First-principles data

* bare W(110) slab, tris(tert-butoxy)(hydroxy)silane adsorbed on a full inhibitor layer of butanethiol (bound by BuSH → C4H9S* + ½ H2; 6.1 per nm²), less one molecule per cell,, cell footprint 1.48 nm²: transition-state theory on r2SCAN+rVV10 (remark: not checked against measurements; the reference layer relaxed to a lower form; with estimated vibrations) log10 of the rate constant of molecular desorption in s⁻¹ (150 °C) 12.1
* bare Ru(0001) slab, dimethylbis(methylcyclopentadienyl)hafnium adsorbed on a full inhibitor layer of butanethiol (bound by BuSH → C4H9S* + ½ H2; 5.7 per nm²), cell footprint 1.57 nm²: transition-state theory on optB88-vdW//r2SCAN+rVV10 (remark: not checked against measurements; with estimated vibrations) log10 of the rate constant of molecular desorption in s⁻¹ (150 °C) 10.2, log10 of the rate constant of molecular desorption in s⁻¹ (250 °C) 11.8, log10 of the rate constant of molecular desorption in s⁻¹ (350 °C) 12.8
* TiN(100) (clean surface), Mo(CO)6 adsorbed on a full inhibitor layer of benzotriazole (bound by benzotriazole → C6H4N3* + ½ H2; 5.0 per nm²), less one molecule per cell,, cell footprint 1.78 nm²: transition-state theory on optB88-vdW//r2SCAN+rVV10 (remark: not checked against measurements; with estimated vibrations) log10 of the rate constant of molecular desorption in s⁻¹ (150 °C) 11.8, log10 of the rate constant of molecular desorption in s⁻¹ (250 °C) 12.7
* hydroxyl-covered (-111) face of monoclinic-phase HfO2 with 2.3 singly coordinated and 2.3 bridging OH species per nm², tetrakis(dimethylamido)hafnium adsorbed on a full inhibitor layer of (dimethylamino)trimethylsilane (bound by SiMe3(NMe2) + H* → SiC3H9* + C2H7N; 3.1 per nm²), less one molecule per cell,, cell footprint 1.31 nm²: transition-state theory on ωB97M-V//r2SCAN+rVV10 (remark: not checked against measurements; the reference layer relaxed to a lower form; with estimated vibrations) log10 of the rate constant of molecular desorption in s⁻¹ (150 °C) 10.6, log10 of the rate constant of molecular desorption in s⁻¹ (250 °C) 12.2
* amorphous SiO2 with 4.1 OH per nm², Co(CO)3(NO) adsorbed on a full inhibitor layer of (dimethylamino)trimethylsilane (bound by SiMe3(NMe2) + H* → SiC3H9* + C2H7N; 2.8 per nm²), 1.45 nm² cell: transition-state theory on optB88-vdW//r2SCAN+rVV10 (remark: not checked against measurements; one patch of a glass that a learned potential made; the slab has a lower form; with estimated vibrations) log10 of the rate constant of molecular desorption in s⁻¹ (150 °C) 10.5, log10 of the rate constant of molecular desorption in s⁻¹ (250 °C) 11.7, log10 of the rate constant of molecular desorption in s⁻¹ (350 °C) 12.5
* bare Cu(111) slab, (1-ethyl-1,4-cyclohexadiene)(ethylbenzene)ruthenium adsorbed on a full inhibitor layer of 3-hexyne (bound by hexyne → C6H9* + ½ H2; 2.7 per nm²), cell footprint 1.48 nm²: transition-state theory on r2SCAN+rVV10 (remark: not checked against measurements; with estimated vibrations) log10 of the rate constant of molecular desorption in s⁻¹ (150 °C) 11.8
* amorphous MoO3 with 4.1 OH per nm² (a model of molybdenum's native oxide), MoCl5 adsorbed on a full inhibitor layer of (dimethylamino)trimethylsilane (bound by SiMe3(NMe2) + H* → SiC3H9* + C2H7N; 2.7 per nm²), 1.46 nm² cell: transition-state theory on rev-vdW-DF2//r2SCAN+rVV10 (remark: not checked against measurements; a surface atom is drawn up, over an unknown barrier; one patch of a glass that a learned potential made; with estimated vibrations) log10 of the rate constant of molecular desorption in s⁻¹ (250 °C) 13.0
* Si(100)-(2×1), with one H on each dimer atom, carrying the product of RuO4 → RuO3* + O* (with further changes of bonds, opening one of the surface's Si-Si bonds, with one of its O inserted into a bond of the surface), H2 adsorbed, cell footprint 1.18 nm²: transition-state theory on rev-vdW-DF2//r2SCAN+rVV10 (remark: not checked against measurements; the precursor's own reaction is doubtful; the reference surface relaxed to a lower form) log10 of the rate constant of molecular desorption in s⁻¹ (150 °C) 12.8, log10 of the rate constant of molecular desorption in s⁻¹ (250 °C) 12.8, log10 of the rate constant of molecular desorption in s⁻¹ (350 °C) 12.7, log10 of the rate constant of molecular desorption in s⁻¹ (450 °C) 12.7
* SiC (4H polytype, (0001) surface, one OH bound to each top Si), methoxo(methyl)bis(methylcyclopentadienyl)hafnium adsorbed, cell footprint 0.98 nm²: transition-state theory on rev-vdW-DF2//r2SCAN+rVV10 (remark: not checked against measurements; on the hexagonally stacked one of this polytype's two terraces) log10 of the rate constant of molecular desorption in s⁻¹ (150 °C) 11.7
* Si0.5Ge0.5(100), with OH on each dimer's Si and H on its Ge, on alternate sides of the row, tricarbonyl(trimethylenemethane)ruthenium adsorbed on a full inhibitor layer of (dimethylamino)trimethylsilane (bound by SiMe3(NMe2) + H* → SiC3H9* + C2H7N; 3.3 per nm²), 1.22 nm² cell: transition-state theory on ωB97M-V//r2SCAN+rVV10 (remark: not checked against measurements; one random arrangement of the alloy; with estimated vibrations) log10 of the rate constant of molecular desorption in s⁻¹ (150 °C) 12.5
* Mo(110) surface covered by half a monolayer of oxygen on triply coordinated sites in a (2×1) pattern, bis(ethylcyclopentadienyl)ruthenium adsorbed on a full inhibitor layer of aniline (bound by aniline → C6H6N* + ½ H2; 3.9 per nm²), less one molecule per cell,, cell footprint 1.82 nm²: transition-state theory on rev-vdW-DF2//r2SCAN+rVV10 (remark: not checked against measurements; with estimated vibrations) log10 of the rate constant of molecular desorption in s⁻¹ (150 °C) 12.2
* amorphous Al2O3 with 7.2 OH/nm², GaCl3 adsorbed on a full inhibitor layer of aniline (bound by aniline + OH* → C6H6N* + H2O; 4.5 per nm²), cell footprint 1.11 nm²: transition-state theory on r2SCAN+rVV10 (remark: not checked against measurements; one patch of a glass that a learned potential made; the slab has a lower form; with estimated vibrations) log10 of the rate constant of molecular desorption in s⁻¹ (150 °C) 12.3
* Cu2O(100) with 5.6 bridging OH per nm² (a model of copper's native oxide), carrying the product of Mo(C6H6)2 → C12H11Mo* + H* (by C-H scission), H2 adsorbed, cell footprint 1.43 nm²: transition-state theory on rev-vdW-DF2//r2SCAN+rVV10 (remark: not checked against measurements; the precursor's own reaction is doubtful) log10 of the rate constant of molecular desorption in s⁻¹ (350 °C) 13.1, log10 of the rate constant of molecular desorption in s⁻¹ (450 °C) 13.1
* amorphous Si3N4 film surface with NH2 and NH site densities of 4.3 and 4.3 nm⁻², respectively, Mo(CO)6 adsorbed on a full inhibitor layer of octylphosphonic acid (bound by OctPO3H2 + NH2* → PC8H18O3* + NH3; 4.3 per nm²), less one molecule per cell,, cell footprint 1.16 nm²: transition-state theory on rev-vdW-DF2//r2SCAN+rVV10 (remark: not checked against measurements; one patch of a glass that a learned potential made; the reference layer relaxed to a lower form; the slab has a lower form; with estimated vibrations) log10 of the rate constant of molecular desorption in s⁻¹ (150 °C) 12.6
* bare CoSi2(111) with the surface stacking sequence Si/Co/Si, MoO2Cl2 adsorbed on a full inhibitor layer of aniline (bound by aniline → C6H6N* + H*; 3.6 per nm²), cell footprint 1.10 nm²: transition-state theory on rev-vdW-DF2//r2SCAN+rVV10 (remark: not checked against measurements; with estimated vibrations) log10 of the rate constant of molecular desorption in s⁻¹ (250 °C) 12.8
* amorphous Ta2O5 with 4.7 OH per nm², tricarbonyl(trimethylenemethane)ruthenium adsorbed on a full inhibitor layer of butylphosphonic acid (bound by BuPO3H2 + OH* → PC4H10O3* + H2O; 4.7 per nm²), 1.27 nm² cell: transition-state theory on ωB97M-V//r2SCAN+rVV10 (remark: not checked against measurements; one patch of a glass that a learned potential made; the slab has a lower form; with estimated vibrations) log10 of the rate constant of molecular desorption in s⁻¹ (150 °C) 11.4, log10 of the rate constant of molecular desorption in s⁻¹ (250 °C) 12.6